compound & theory & remark & thermochemical threshold energy at 0 K [eV] \\
\hline
electron-attachment-induced cleavage of vapor-phase SnH₂I into neutral SnH₂ and the atomic iodine anion & PBE0-D3(BJ)//ωB97X-D3(BJ) & not checked against measurements & -1.11 \\